Calculated properties

We ran r2SCAN on ZnIn2Ga2 in P4/mbm and found that its bulk resistivity times mean free path along the axis where the product is largest is 10.1 ×10⁻¹⁶ Ω m².
We ran r2SCAN+rVV10 on Cr2IrTe6 in C2/m and found that its bulk resistivity times mean free path along the axis where the product is largest is 71.0 ×10⁻¹⁶ Ω m².